Simulation summary

r2SCAN run on amorphous InGaZnO4, Ga atom (with a share of the trapped electrons; neighbours O at 1.93, 1.94 and 2.00 Å; nearest metal In at 2.63 Å; 1.86 Å from the defect) at an O vacancy (charge 0; the missing O was bonded to 1 In and 2 Ga; nearest metals Ga at 1.9 Å, In at 2.2 Å, Ga at 3.0 Å, In at 3.0 Å and Zn at 3.5 Å) (remark: not checked against measurements; a learned potential made the glass; includes a lasting rearrangement of the glass; with the core hole its sign may differ) finished: initial-state gallium 1s core-electron binding energy minus its mean value in the film without defects = 0.36 eV, Ga 1s binding energy shift in the initial-state approximation, relative to the same atom without the defect = -0.10 eV